Computed values

ScNbSn4 (F222) by revPBE → electronic density of states near the Fermi level (within about 0.2 eV) 0.459 states/eV per atom
eta2-AlCu, biaxially strained by +2% in the (001) plane by r2SCAN → electronic density of states near the Fermi level (within about 0.2 eV) 0.194 states/eV per atom, E_strain 7.566 meV per atom, average in-plane normal stress (+ tensile, − compressive) 4.539 GPa